At the PET-OMat-S (machine-learned potential) level, Cu substituting for Pd (13-fold site) in Pd3B (Pnma) (1 in 24) shows a ΔE_sub of 0.37 eV.
According to HSE06 hybrid DFT, the (110) surface plane of orthorhombic NiMoO4 (Cmcm) (4.7 Å thin film) has an electron affinity χ of 5.18 eV.
At the r2SCAN meta-GGA level, Gd substituting for Ti (3-fold site) in Ti8C5 (R-3m) (1 in 16) shows an average DOS within approximately ±0.4 eV of the Fermi level of 0.515 states/eV per atom, a spin polarization near EF of -2.05 %, a total magnetization of the cell of 7.608 μ_B and a largest single-site spin moment (m_max) of 7.055 μ_B.
According to DFT-LDA, the (010) surface plane of orthorhombic Mg3Ga2Al (Ibam) (14.2 Å thin film) (remark: doubtful: it includes the strain energy of another functional's geometry) has a specific surface energy of 0.83 J m⁻².